Simulation summary

| Compound | Symmetry | System | Theory | Remark | Lowest resonant phonon-scattering frequency (sharp or broad, from the scattering phase shifts) [THz] |
|---|---|---|---|---|---|
| rhombohedral indium gallium zinc oxide | R3m | P replacing Zn (P_Zn), ordered model, charge +3 | PBEsol (partly with r²SCAN force constants) + T-matrix | not checked against measurements; the defect's scattering is probably a little low; a charged defect's resonance can depend on the cell's size; the real, disordered material conducts heat much less well | 2.4 |
| β-silicon nitride | P6_3/m | In replacing Si (In_Si), charge -1 | HSE06 (partly with r²SCAN force constants) + T-matrix | not checked against measurements; the defect's scattering is probably a little low; a charged defect's resonance can depend on the cell's size; this method makes the pure crystal's conductivity far too high | 3.5 |
| bixbyite indium oxide | - | Mo replacing In (Mo_In), C2-symmetric In site, charge +3 | r²SCAN + T-matrix | not checked against measurements; the defect's scattering is probably a little low; a charged defect's resonance can depend on the cell's size | 4.0 |
| zinc-blende GeSi | - | N replacing Ge (N_Ge), ordered model, charge -1, N relaxed off the site | r²SCAN + T-matrix | not checked against measurements; the real, disordered material conducts heat much less well; its structure depends on the supercell's size | 2.0 |
| germanium | - | Au at an interstitial site (Au_i), charge +1 | PBEsol (partly with r²SCAN force constants) + T-matrix | not checked against measurements; the host's gap nearly or wholly closes in this functional; rough, as an atom is too loosely held to be harmonic; sensitive to a small gap between the defect's levels | 0.70 |
| aluminum nitride | - | Re replacing Al (Re_Al), neutral | r²SCAN + T-matrix | not checked against measurements | 3.2 |
| cubic boron arsenide | - | P replacing B (P_B), charge +1, 1 unpaired electron | HSE06 (partly with r²SCAN force constants) + T-matrix | not checked against measurements; leaves out scattering by the defect's spin or reorientation; rough, as its electronic state depends on the k-points | 2.5 |
| c-boron nitride | - | Mg replacing B (Mg_B), charge -1 | PBEsol (partly with r²SCAN force constants) + T-matrix | not checked against measurements; the defect's scattering is probably a little low; a charged defect's resonance can depend on the cell's size | 9.3 |
| 4H-silicon carbide | P6_3mc | Ru replacing Si (Ru_Si), 4H polytype, hexagonal (h) Si site, charge +1, 1 unpaired electron | r²SCAN + T-matrix | not checked against measurements; the defect's scattering is probably a little low; a charged defect's resonance can depend on the cell's size; leaves out scattering by the defect's spin or reorientation; rough, as its electronic state depends on the k-points; sensitive to a small gap between the defect's levels | 4.3 |
| cubic diamond (carbon) | - | N at an interstitial site (N_i), neutral, 1 unpaired electron | PBEsol (partly with r²SCAN force constants) + T-matrix | not checked against measurements; leaves out scattering by the defect's spin or reorientation; from a small supercell, whose images affect the defect strongly | 10 |
| magnesium oxide | - | B replacing Mg (B_Mg), charge +1, B relaxed off the site | HSE06 (partly with r²SCAN force constants) + T-matrix | not checked against measurements; the defect's scattering is probably a little low; a charged defect's resonance can depend on the cell's size | 6.2 |
| beta-gallium oxide | C2/m | B replacing Ga (B_Ga), tetrahedral Ga site, neutral, B relaxed off the site | PBEsol (partly with r²SCAN force constants) + T-matrix | not checked against measurements | 5.8 |
| cubic boron phosphide | - | boron monovacancy (V_B), charge -3 | r²SCAN + T-matrix | not checked against measurements; a lower structure may have been missed; this charge state may not be the stable one | 6.9 |
| cubic aluminum phosphide | - | Si at an interstitial site (Si_i), charge +2 | r²SCAN + T-matrix | not checked against measurements; the defect's scattering is probably a little low; a charged defect's resonance can depend on the cell's size; rough, as an atom is too loosely held to be harmonic | 1.3 |
| aluminum arsenide | - | aluminum monovacancy (V_Al), charge -3 | HSE06 (partly with r²SCAN force constants) + T-matrix | not checked against measurements; the defect's scattering is probably a little low; a charged defect's resonance can depend on the cell's size; the change in the bonds probably reaches beyond the atoms calculated; a lower structure may have been missed; this charge state may not be the stable one | 3.2 |
| aluminum antimonide | - | C replacing Sb (C_Sb), charge -1 | PBEsol (partly with r²SCAN force constants) + T-matrix | not checked against measurements; the defect's scattering is probably a little low; a charged defect's resonance can depend on the cell's size | 2.8 |
| zinc oxide | - | Na replacing Zn (Na_Zn), charge -1 | PBEsol (partly with r²SCAN force constants) + T-matrix | not checked against measurements; the defect's scattering is probably a little low; a charged defect's resonance can depend on the cell's size | 5.0 |
| monoclinic HfO2 | P21/c | C on Hf's site, neutral, C relaxed off the site, like an interstitial beside a vacancy | r²SCAN + T-matrix | not checked against measurements; the host's anharmonic force constants fit less well than usual | 4.5 |